DFT results

Q: What does DFT (r2SCAN) give for an O atom (bonded to 1 In, 1 Ga and 1 Zn; 2.92 Å from the defect) at interstitial H (charge -1; as a hydroxyl; nearest metals Zn at 2.3 Å, Ga at 2.3 Å, Ga at 2.5 Å, Ga at 2.6 Å and Zn at 2.9 Å) in InGaZnO4 in the amorphous state (remark: not checked against measurements; a learned potential made the glass; it may ionize in a larger cell; metals trap two of the electrons, and in HSE06 such forms are almost never as stable as charge +1; without the cell's charged background, about 0.2 eV higher per unit of positive charge; with the core hole its sign may differ)?
A: The O 1s binding energy shift in the initial-state approximation, relative to the O mean in the pristine film is -0.52 eV and the O 1s binding energy shift without final-state effects, relative to the same atom in the absence of the defect is -0.01 eV.

Q: What does DFT (r2SCAN) give for an O atom (bonded to 3 In and 1 Ga; 3.12 Å from the defect) at an O vacancy (charge 0; the missing O was bonded to 2 In and 1 Ga; nearest metals In at 1.7 Å, In at 1.7 Å, Ga at 2.6 Å, Ga at 3.1 Å and Ga at 3.3 Å) in amorphous In-Ga oxide (In:Ga = 2:1) (remark: not checked against measurements; a learned potential made the glass; it may ionize in a larger cell; with the core hole its sign may differ)?
A: The O 1s binding energy shift in the initial-state approximation, relative to the O mean in the pristine film is -0.03 eV and the O 1s binding energy shift without final-state effects, relative to the same atom in the absence of the defect is -0.31 eV.

Q: What does DFT (r2SCAN) give for an O atom (bonded to 2 In and 2 Ga; 2.57 Å from the defect) at an O vacancy (charge 0; the missing O was bonded to 3 In and 1 Ga; nearest metals In at 1.3 Å, Ga at 2.0 Å, In at 2.4 Å, In at 2.5 Å and Zn at 3.1 Å) in amorphous In-Ga-Zn-O (In:Ga:Zn = 1:2:1) (remark: not checked against measurements; a learned potential made the glass; with the core hole its sign may differ)?
A: The O 1s binding energy shift in the initial-state approximation, relative to the O mean in the pristine film is 1.05 eV and the O 1s binding energy shift without final-state effects, relative to the same atom in the absence of the defect is 0.37 eV.

Q: What does DFT (r2SCAN) give for an O atom (bonded to 3 In; 3.49 Å from the defect) at an O vacancy (charge 0; the missing O was bonded to 2 In and 2 Zn; nearest metals Zn at 1.6 Å, In at 1.9 Å, In at 2.2 Å, Zn at 2.4 Å and In at 3.5 Å) in amorphous In-Ga-Zn-O (In:Ga:Zn = 2:1:1) (remark: not checked against measurements; a learned potential made the glass; with the core hole its sign may differ)?
A: The O 1s binding energy shift in the initial-state approximation, relative to the O mean in the pristine film is -0.20 eV and the O 1s binding energy shift without final-state effects, relative to the same atom in the absence of the defect is 0.24 eV.